Computed values

## zincblende silicon carbide, C-site Mg (MgC), uncharged, Mg shifted off its lattice site, akin to an interstitial next to a vacancy, 1E20 defects per cm³, temperature 300 K, relaxation-time approx.
PBEsol (partly with r2SCAN force constants) + T-matrix and Boltzmann transport results
remark: the same calculation in r2SCAN missed its lab check; may not be converged in the phonon mesh; from a small supercell, whose images affect the defect strongly
50% accumulation frequency of the lattice thermal conductivity: 1.8 THz
mean free path below which phonons carry 50% of the heat: 2700 nm